Computed values

1L-Mo0.25W0.75Te2/1L-WSe2 was studied in r²SCAN+rVV10, where its interlayer adhesion energy equals 17.4 meV/Å^2, its vdW gap width equals 3.72 Å and its interface dipole Δ equals -0.0408 eV.

1L-HfNI/1L-InSe was studied in r²SCAN+rVV10, where its interlayer adhesion energy equals 13.3 meV/Å^2, its vdW gap width equals 3.64 Å and its interface dipole Δ equals -0.101 eV.

Within r²SCAN+rVV10, 1L-MoS2/1L-BiOI is found to have an interlayer adhesion energy of 14.1 meV/Å^2, a vdW gap width of 3.59 Å and an interface dipole Δ of 0.0784 eV.

Within r²SCAN+rVV10, 1L-MoSeTe/1L-WSeTe is found to have an interlayer adhesion energy of 17.4 meV/Å^2, a vdW gap width of 3.96 Å and an interface dipole Δ of 0.0446 eV.

1L-WSi2N4/1L-HgI2 was studied in r²SCAN+rVV10, where its interlayer adhesion energy equals 12.3 meV/Å^2, its vdW gap width equals 3.50 Å and its interface dipole Δ equals -0.0877 eV.

1L-MgCl2/1L-MoSi2N4 was studied in r²SCAN+rVV10, where its interlayer adhesion energy equals 13.7 meV/Å^2, its vdW gap width equals 3.32 Å and its interface dipole Δ equals -0.00395 eV.

Within r²SCAN+rVV10, 1L-Bi2Te2S/1L-TiNBr (remark: unreliable, as it has next to no gap) is found to have an interlayer adhesion energy of 11.7 meV/Å^2, a vdW gap width of 3.63 Å and an interface dipole Δ of -0.0466 eV.

1L-PtTeS/1L-ZrSeS was studied in r²SCAN+rVV10, where its interlayer adhesion energy equals 14.4 meV/Å^2, its vdW gap width equals 3.21 Å and its interface dipole Δ equals 0.0681 eV.

Within r²SCAN+rVV10, 1L-Sb2Te3/1L-MoTe2 is found to have an interlayer adhesion energy of 16.4 meV/Å^2, a vdW gap width of 3.69 Å and an interface dipole Δ of 0.0338 eV.

Within r²SCAN+rVV10, 1L-WSeS/1L-WTeS is found to have an interlayer adhesion energy of 17.7 meV/Å^2, a vdW gap width of 3.42 Å and an interface dipole Δ of -0.0165 eV.

1L-CdPSe3/1L-BiClTe was studied in r²SCAN+rVV10, where its interlayer adhesion energy equals 11.8 meV/Å^2, its vdW gap width equals 3.67 Å and its interface dipole Δ equals -0.0133 eV.

Within r²SCAN+rVV10, CaI2 on GeSe is found to have an interlayer adhesion energy of 12.0 meV/Å^2, a vdW gap width of 3.58 Å and an interface dipole Δ of -0.136 eV.

SnSe2 on MoTe2 was studied in r²SCAN+rVV10 (remark: unreliable, as it has next to no gap), where its interlayer adhesion energy equals 15.0 meV/Å^2, its vdW gap width equals 3.68 Å and its interface dipole Δ equals 0.201 eV.

Within r²SCAN+rVV10, 1L-GaGeTe/1L-PtS2 is found to have an interlayer adhesion energy of 13.6 meV/Å^2, a vdW gap width of 3.63 Å and an interface dipole Δ of -0.167 eV.

1L-Ca(OH)2/1L-WTe2 was studied in r²SCAN+rVV10, where its interlayer adhesion energy equals 13.4 meV/Å^2, its vdW gap width equals 2.62 Å and its interface dipole Δ equals -0.171 eV.

Within r²SCAN+rVV10, 1L-HfS3/1L-HfS2 is found to have an interlayer adhesion energy of 15.3 meV/Å^2, a vdW gap width of 3.38 Å and an interface dipole Δ of -0.0821 eV.